Simulation summary

Task: estimate the LAK + Boltzmann transport with a constant mean free path result for Ir4YB4 [P4_2/n] (structure optimized with r2SCAN) (remark: the same calculation in r2SCAN missed its lab check; so anisotropic that a polycrystal's value can lie far from the mean).
Answer: Hall carrier concentration nH at 295 K (from the magnitude of the mean RH) 2.88 ×10²² cm⁻³ and Hall mobility per nm of mean free path at 295 K 0.712 cm²/(V s)

Q: What does HSE06 ΔSCF on r2SCAN+rVV10 geometries give for a Cl atom (in Cl2MoO; bonded to Mo; Cl-Mo 2.23 Å) of reacted MoOCl4 (split into Cl2MoO (on Si) and 2 × Cl (on Si)) on pristine p(2×2)-reconstructed Si(100) with buckled dimers (coverage 0.85 × 10¹⁴ cm⁻²) (remark: its lab check passed, but had no case like this; other products may be lower; less sure, as electrons probably drifted into a level that the hole pulls down)?
A: The BE(Cl 2p3/2) relative to E_vac of the surface prior to adsorption (single-line experimental calibration) is 203.94 eV.

Q: What does HSE06 (relaxed in HSE06) give for nitrogen substituting for oxygen in amorphous InGaZnO4 (on O site, pre-defect bond distances to Ga/Zn/In = 1.86/1.97/2.21 Å) (remark: a learned potential made the glass; not checked against measurements, and a related check on crystals missed; one site in one model)?
A: The trap depth Ec − Et (+/0) is 0.46 eV, the trap depth Ec − Et (0/−) is 1.00 eV, the trap level Et − Ev (+/−) is 2.00 eV, the trap level Et − Ev (+/0) is 2.27 eV and the trap level Et − Ev (0/−) is 1.73 eV.

Q: What does DD-RSH-CAM give for a substitutional scandium impurity at the carbon site in 4H-SiC [P6_3mc] (Wyckoff 2b site, 4-fold coordinated by Si, mean neighbour distance 1.88 Å) (remark: a lower state may be missing; a further charge may be stable; this method missed its lab check)?
A: The minimum stable charge state is -1 e.